Calculations on the (301) surface plane of monoclinic Hf2ZrTa2Fe2Os5Ir3Al5 (C2) (nonmagnetic calculation) with r2SCAN (remark: may be polar) yield a surface energy per unit area of 2.87 J/m^2.